Relaxed structures from a DFT study of atomic N adsorbed on Ir(100)

They can include metastable forms and reference structures, such as a clean host or a free molecule. Learned potentials proposed many of the starting structures, and made any amorphous part.

A slab (Ir80N), relaxed in rev-vdW-DF2 with the first 48 atoms held:
81
Lattice="10.9144 0 0 0 10.9144 0 0 0 22.5" pbc="T T F"
Ir 0 0 6
Ir 2.729 0 6
Ir 5.457 0 6
Ir 8.186 0 6
Ir 0 2.729 6
Ir 2.729 2.729 6
Ir 5.457 2.729 6
Ir 8.186 2.729 6
Ir 0 5.457 6
Ir 2.729 5.457 6
Ir 5.457 5.457 6
Ir 8.186 5.457 6
Ir 0 8.186 6
Ir 2.729 8.186 6
Ir 5.457 8.186 6
Ir 8.186 8.186 6
Ir 1.364 1.364 7.929
Ir 4.093 1.364 7.929
Ir 6.822 1.364 7.929
Ir 9.55 1.364 7.929
Ir 1.364 4.093 7.929
Ir 4.093 4.093 7.929
Ir 6.822 4.093 7.929
Ir 9.55 4.093 7.929
Ir 1.364 6.822 7.929
Ir 4.093 6.822 7.929
Ir 6.822 6.822 7.929
Ir 9.55 6.822 7.929
Ir 1.364 9.55 7.929
Ir 4.093 9.55 7.929
Ir 6.822 9.55 7.929
Ir 9.55 9.55 7.929
Ir 0 0 9.859
Ir 2.729 0 9.859
Ir 5.457 0 9.859
Ir 8.186 0 9.859
Ir 0 2.729 9.859
Ir 2.729 2.729 9.859
Ir 5.457 2.729 9.859
Ir 8.186 2.729 9.859
Ir 0 5.457 9.859
Ir 2.729 5.457 9.859
Ir 5.457 5.457 9.859
Ir 8.186 5.457 9.859
Ir 0 8.186 9.859
Ir 2.729 8.186 9.859
Ir 5.457 8.186 9.859
Ir 8.186 8.186 9.859
Ir 9.55 6.822 11.744
Ir 1.363 1.366 11.821
Ir 4.093 1.365 11.816
Ir 6.822 1.365 11.821
Ir 9.55 1.366 11.825
Ir 1.359 4.1 11.826
Ir 4.093 4.094 11.821
Ir 6.826 4.099 11.825
Ir 9.55 4.082 11.807
Ir 1.376 6.821 11.808
Ir 4.093 6.822 11.825
Ir 6.81 6.822 11.808
Ir 1.359 9.547 11.826
Ir 6.827 9.546 11.827
Ir 4.093 9.55 11.821
Ir 9.55 9.563 11.808
Ir 2.73 0 13.64
Ir 5.456 0 13.641
Ir 0 2.733 13.639
Ir 2.73 2.727 13.64
Ir 5.456 2.726 13.64
Ir 8.186 2.732 13.638
Ir 2.725 5.456 13.639
Ir 5.461 5.456 13.639
Ir 2.725 8.184 13.638
Ir 5.46 8.184 13.639
Ir 0 10.912 13.639
Ir 8.187 10.912 13.639
Ir 8.199 5.47 13.697
Ir 10.9 5.47 13.699
Ir 8.2 8.171 13.699
Ir 10.902 8.172 13.697
N 9.551 6.82 14.568

A slab (Ir80N), relaxed in rev-vdW-DF2 with the first 48 atoms held:
81
Lattice="10.9144 0 0 0 10.9144 0 0 0 22.5" pbc="T T F"
Ir 0 0 6
Ir 2.729 0 6
Ir 5.457 0 6
Ir 8.186 0 6
Ir 0 2.729 6
Ir 2.729 2.729 6
Ir 5.457 2.729 6
Ir 8.186 2.729 6
Ir 0 5.457 6
Ir 2.729 5.457 6
Ir 5.457 5.457 6
Ir 8.186 5.457 6
Ir 0 8.186 6
Ir 2.729 8.186 6
Ir 5.457 8.186 6
Ir 8.186 8.186 6
Ir 1.364 1.364 7.929
Ir 4.093 1.364 7.929
Ir 6.822 1.364 7.929
Ir 9.55 1.364 7.929
Ir 1.364 4.093 7.929
Ir 4.093 4.093 7.929
Ir 6.822 4.093 7.929
Ir 9.55 4.093 7.929
Ir 1.364 6.822 7.929
Ir 4.093 6.822 7.929
Ir 6.822 6.822 7.929
Ir 9.55 6.822 7.929
Ir 1.364 9.55 7.929
Ir 4.093 9.55 7.929
Ir 6.822 9.55 7.929
Ir 9.55 9.55 7.929
Ir 0 0 9.859
Ir 2.729 0 9.859
Ir 5.457 0 9.859
Ir 8.186 0 9.859
Ir 0 2.729 9.859
Ir 2.729 2.729 9.859
Ir 5.457 2.729 9.859
Ir 8.186 2.729 9.859
Ir 0 5.457 9.859
Ir 2.729 5.457 9.859
Ir 5.457 5.457 9.859
Ir 8.186 5.457 9.859
Ir 0 8.186 9.859
Ir 2.729 8.186 9.859
Ir 5.457 8.186 9.859
Ir 8.186 8.186 9.859
Ir 1.364 1.361 11.812
Ir 4.085 1.36 11.802
Ir 6.822 1.363 11.806
Ir 9.557 1.36 11.802
Ir 1.364 4.096 11.812
Ir 4.085 4.097 11.802
Ir 6.822 4.094 11.806
Ir 9.558 4.097 11.802
Ir 1.364 6.824 11.823
Ir 4.1 6.833 11.828
Ir 6.822 6.817 11.832
Ir 9.543 6.833 11.828
Ir 1.364 9.547 11.823
Ir 4.1 9.539 11.828
Ir 9.543 9.539 11.828
Ir 6.822 9.554 11.832
Ir 0 0.008 13.637
Ir 2.728 0.008 13.637
Ir 5.45 0.042 13.636
Ir 8.193 0.042 13.636
Ir 2.731 2.728 13.629
Ir 5.457 2.728 13.627
Ir 8.186 2.729 13.627
Ir 10.913 2.728 13.629
Ir 0.001 5.449 13.637
Ir 2.728 5.449 13.637
Ir 5.45 5.415 13.635
Ir 8.193 5.415 13.635
Ir 2.73 8.185 13.638
Ir 10.913 8.185 13.638
Ir 5.359 8.186 13.803
Ir 8.285 8.186 13.803
N 6.821 8.185 14.915
